Computed values

Calculations on In4Ga2AlP7 [R3m, rhombohedral] with PET-MAD-S 1.6 (machine-learned potential) yield a ΔEf of -0.43 eV per atom. Calculations on VWO4 [Pmn2_1, orthorhombic] with GGA-PBEsol yield a mean atomic volume of 11.2 Å³/atom. Calculations on L12 PtCu3 with GGA-PBEsol yield a DOS within ~0.2 eV of EF of 0.489 states/eV per atom. With GW (G0W0@HSE06), we obtain for Na2ZnSnCl6 [R3] a calculated band-gap energy of 4.93 eV. Calculations on Co5NiSe8 [F-43m] with r²SCAN yield a DOS within ~0.4 eV of EF of 0.613 states/eV per atom. Calculations on CuTe5 [Cmmm, orthorhombic] with GGA-PBEsol yield a ΔEf of 0.04 eV per atom. Calculations on Sr3Al2SnGe [Imm2, orthorhombic] with r²SCAN yield a DOS within ~0.2 eV of EF of 0.262 states/eV per atom. Calculations on AgScS2 [P3m1, trigonal] with r²SCAN+rVV10 yield a CBM effective mass of 0.88 m₀. With LDA, we obtain for Cd2TeSO8 [P-4m2] (at 0.5 GPa) (remark: doubtful: the cell may not be fully relaxed) a calculated direct band gap of 1.988 eV. Calculations on V2Mn3Al [Cmmm, orthorhombic] with PET-OMat-S (machine-learned potential) yield a ΔEf of -0.32 eV per atom. With HSE06+D3, we obtain for C2H10BN [P2_1/c, monoclinic] (P = 3 GPa) a CBM effective mass of 0.85 m₀. Calculations on Mg3CdZn2Se6 [Cm, monoclinic] with PET-MAD-S 1.6 (machine-learned potential) yield a bulk elastic modulus of 52 GPa.